First-principles data

- Al3CoIrNi (Amm2, #38), neutral Co vacancy (V_{Co}), 24-atom simulation cell: r2SCAN meta-GGA electronic density of states near the Fermi level (within about 0.4 eV) 0.304 states/eV per atom, electron spin polarization in an energy window around EF 17.78 %, net spin magnetic moment per cell 2.583 Bohr magnetons, maximum spin magnetic moment on a single atom 1.001 Bohr magnetons